Computed values

K1 P3 Zn4 [R-3m, #166], (10-17) facet
functional: DFT-r2SCAN
surface energy: 0.52 J/m²

Pt7 Sn3 [C2/m, #12], (100) facet
functional: DFT-r2SCAN
work function: 4.52 eV

Bi1 I1 Mn3 O24 Se7 [P1, #1]
functional: DFT-HSE06
volume: 15.8 Å³ per atom

Ge1 Se1 Ti2 [Pmma, #51], (001) facet
functional: RPBE
adsorption energy of H by RPBE: -0.41 eV

LiAg3Mg4Zn4Al4O16 [P1]
functional: DFT-r2SCAN
magnetic moment: 0.00 μB per atom

C4 K1 N7 Y2 [P21/m, #11]
functional: DFT-r2SCAN
formation energy: -0.79 eV per atom

Cu1 Li1 N4 P2 [I-4, #82], gap: HSE06, wavelength: 589, thickness: 500
functional: r²SCAN with independent particles and HSE06's gap, at 589 nm
refractive index at 589 nm, if that lies below the direct gap: 2.18
birefringence at 589 nm, if that lies below the direct gap: 0.004

Ag1 Sb2 Se6 [P-31m, #162]
functional: r²SCAN+rVV10
volume: 23.5 Å³ per atom

O8 Si3 Sr2 [P21/c, #14]
functional: DFT-r2SCAN
calculated band gap: 5.13 eV

Ag1 Cd3 Gd1 Hg7 Se8 Te4 [P1, #1], (010) facet
functional: r²SCAN+rVV10
surface energy: 0.29 J/m²

H1 Mo3 N3 [P321, #150], (0001) facet
functional: DFT-r2SCAN
work function: 3.04 eV

Mg1 Si1 Sr1 [P4/nmm, #129], (001) facet
functional: DFT-r2SCAN
surface energy: 0.45 J/m²

Al7 Li1 O48 Ta16 [Fmmm, #69]
functional: DFT-r2SCAN
remark: the magnetic order is undecided
largest atomic moment: 0.18 μB
magnetisation: 0.00 T
lead of parallel spins over the best other order: -1 meV per magnetic atom

CrSi2-type niobium digermanide, (22-43) facet
functional: r²SCAN+rVV10
surface energy: 1.88 J/m²

Cl2 Hg2 O1 [P-1, #2], point defect V_{O}
functional: the study of a defect in HSE06 (with r²SCAN+rVV10's lattice and size correction)
defect's donor level by HSE06, below the conduction-band bottom: 1.83 eV
distance of the O vacancy's deepest level from a band edge, by HSE06: 0.88 eV

Ge1 O36 Si1 Sr12 Ti10 [P2/m, #10], (001) facet
functional: DFT-r2SCAN
surface energy: 1.26 J/m²

Ca3 K2 P7 Pt9 [P-6, #174], (21-31) facet
functional: r²SCAN+rVV10
surface energy: 0.86 J/m²

Hf16 Ir1 Nb1 O48 Ti6 [Cmmm, #65]
functional: r²SCANh
formation energy: -3.51 eV per atom

F42 S3 Sb16 [P1, #1]
functional: DFT-HSE06
calculated band gap: 4.02 eV

Nb2WMo2O14 [C2/c]
functional: r²SCAN+rVV10
magnetic moment: 0.00 μB per atom

KLu2Sc3Ir4Au2 [P4/mmm]
functional: DFT-PBEsol
volume: 18.8 Å³ per atom

Cs1 I7 Zn3 [P3m1, #156]
functional: DFT-HSE06
calculated least direct gap: 2.77 eV
calculated band gap with spin-orbit coupling: 2.50 eV

Ba2ScGeO3 [P4/nmm]
functional: r²SCAN+rVV10
formation energy: -2.69 eV per atom

Hf3NbCo8 [R3m]
functional: DFT-r2SCAN
bulk modulus: 190 GPa